the reaction CHC* → CH* + C* on Al/Rh-terminated RhAl(110)
functional: rev-vdW-DF2
transition-state C–C bond length for the bond being broken: 2.21 Å
imaginary frequency of the transition state (magnitude, rigid slab): 270 cm^-1
net charge on the adsorbate at the saddle point (Bader partitioning): -1.81 e
ZPE correction to Ea,fwd: -0.06 eV

amorphous form of InGaZnO4, O atom (bonded to 2 In, 1 Ga and 1 Zn; 3.55 Å from the defect) at interstitial H (charge -1; as H on metal; nearest metals Ga at 1.6 Å, Zn at 1.8 Å, Ga at 2.9 Å, In at 3.0 Å and Ga at 3.2 Å)
functional: LAK on r2SCAN geometries
remark: such values missed their lab check; a learned potential made the glass; usually not the lowest form at this charge
¹⁷O quadrupolar coupling constant C_Q: -4.01 MHz

gas-phase ligand exchange between Al(CH3)2Cl and AlH3 to form AlH(CH3)2 and AlH2Cl
functional: ωB97X-D3(BJ)
length of the first reactant's aluminum–chlorine bond undergoing reaction: 2.11 Å
BO_Mayer(Al–Cl) of the reacting bond in reactant 1: 1.14
first reactant's Hirshfeld charge on aluminum: 0.58 e
Al–H bond length (reacting bond, second reactant): 1.59 Å
Al–H Mayer bond order in the second reactant (reacting bond): 0.95
Hirshfeld partial charge on the Al atom of the second reactant: 0.49 e

initially bare NiAl(110), after adsorbing 4.3 F per nm², reaction HF(g) → F(surface) + 1/2 H2(g), 0.92 nm² cell
functional: r2SCAN+rVV10
remark: this method missed its lab check; a rebuilt layer, which a real surface needn't reach
ΔEr averaged over coverage from 0 to this value: -1.32 eV

Cl* + Si2H6* → HCl* + SiH3SiH2* on Si-terminated C54-structured TiSi2(111)
functional: harmonic transition-state theory on r2SCAN+rVV10//rev-vdW-DF2
remark: the same calculation in rev-vdW-DF2 missed its lab check on barriers; only an estimate, as no saddle converged
log10 of the forward rate constant in site⁻¹ s⁻¹ at 200 °C and unit coverages: 1.1
log10 of the forward rate constant in site⁻¹ s⁻¹ at 300 °C and unit coverages: 3.1
log10 of the forward rate constant in site⁻¹ s⁻¹ at 400 °C and unit coverages: 4.6
log10 of the reverse rate coefficient in s⁻¹ per surface site at 300 °C, for unit coverages of the reacting species: 8.8

gaseous Mo(EtCp)(CO)2, name: dicarbonyl(ethylcyclopentadienyl)molybdenum
functional: B2GP-PLYP-D3(BJ)//ωB97X-D3(BJ)
ΔE_elec (quartet − doublet): 0.37 eV

amorphous Al2O3 bearing 7.2 OH groups per square nanometer, O atom (bonded to H and C; accepting an H bond from O, donating an H bond to O) of intact adsorbed tBuCOOH, at a coverage of 0.90/nm²
functional: r2SCAN+rVV10
remark: one small patch, and a learned potential made the glass; the surface is metastable, as it has a lower form
r(O-H): 1.03 Å
r(O-C): 1.31 Å
H-to-acceptor distance in the hydrogen bond received from oxygen: 2.19 Å
length of the hydrogen bond donated to oxygen, measured between H and the acceptor: 1.52 Å
vertical distance above the highest heavy atom of the adsorbate-free surface: 0.0 Å

H2Se adsorbed on the clean Ru(0001) surface, undissociated, 0.99 molecules/nm²
functional: r2SCAN+rVV10
remark: at best metastable, as a reacted form is lower in r2SCAN+rVV10
shortest adsorbate–surface Se–Ru distance: 2.49 Å
largest Se-H bond length change upon adsorption: 0.022 Å

Pt monomer at a close-packed step on Mo(110)
functional: transition-state theory on r2SCAN+rVV10
remark: this method missed its lab check on barriers; the slab's magnetism may be an artefact
ledge-diffusion hop rate per path along the step bottom at 25 °C: 11000 s⁻¹
ledge-diffusion hop rate per path along the step bottom at 100 °C: 500000 s⁻¹
ledge-diffusion hop rate per path along the step bottom at 250 °C: 3.7e+07 s⁻¹
ledge-diffusion hop rate per path along the step bottom at 400 °C: 4e+08 s⁻¹

alpha-quartz silicon dioxide, (S_O + O_i) complex, charge +1, C1 symmetry, atom: the defect's O, with 1 S and 1 Si as neighbours
functional: DFT (r2SCAN)
on-site IFC along the stiffest principal axis (rest of the lattice fixed): 46.3 eV/Å²
on-site IFC (intermediate axis, other atoms fixed): 16.5 eV/Å²
smallest eigenvalue of the on-site force-constant matrix with all other atoms held fixed: 3.21 eV/Å²

SF4 adsorbed on the hydrogen-terminated Si0.5Ge0.5(100) surface with a (2×1) dimer reconstruction and a single H on each dimer atom, coverage 0.82 per nm², reacted: split into SF3 (on Ge) and F (on Si), 1 S-F bond opened
functional: ωB97M-V//r2SCAN+rVV10
remark: not checked against measurements; one random arrangement of the alloy; other products may be lower
adsorption energy of the reacted state relative to the gas-phase molecule (negative if exothermic): -1.87 eV

hydroxylated m-HfO2(-111) with 2.3 terminal and 2.3 bridging OH plus 2.3 H2O per nm², etch step *Hf + *OH + HCl(g) → *Hf-Cl + H2O(g) (HCl turning OH into H2O), in-plane supercell area: 1.31 nm2
functional: rev-vdW-DF2//r2SCAN+rVV10
remark: not checked against measurements
reaction energy from the separated reactants to the separated products: -0.37 eV
final-state energy before desorption, relative to the separated reactants: -1.37 eV
ΔE_des of the gaseous product: 1.00 eV

surface reaction Ta(NH3)Br5(ads) → Ta(HBr)(NH2)Br4(ads) on N-terminated ε-TaN(10-11)
functional: RPBE//rev-vdW-DF2
remark: the path may rise further; only an estimate, as no saddle converged; the top lies below the separated reactants or products
barrier height from the adsorbed reactant to the transition state: 0.29 eV

amorphous indium gallium zinc oxide with an atomic ratio of In:Ga:Zn = 3:1:1, O atom (bonded to 3 In and 1 Zn; 3.63 Å from the defect) at interstitial H (charge -1; as a hydroxyl; nearest metals In at 2.5 Å, Zn at 2.7 Å, In at 2.7 Å, In at 2.8 Å and Zn at 3.1 Å)
functional: LAK on r2SCAN geometries
remark: such values missed their lab check; a learned potential made the glass; it may ionize in a larger cell; metals trap two of the electrons, and in HSE06 such forms are almost never as stable as charge +1
¹⁷O quadrupolar coupling constant C_Q: 1.83 MHz

gas-phase dissociation SiH3(tBu) → SiH3 + tBu
functional: r2SCAN-D4//ωB97X-D3(BJ)
remark: not checked against measurements
energy required to break the bond at T = 0 K: 2.94 eV

untwisted (0°) bilayer of HfSe2 atop GaSe with the bottom-to-top stacking sequence AbbA BcA, stacking notation starts at the bottom, capitals mark anions, common in-plane lattice imposed on the layers
functional: DFT-LDA
remark: not checked against measurements
VB edge position relative to E_vac on the upper side: -5.636 eV
conduction band edge Ec relative to the vacuum level on the upper side: -5.292 eV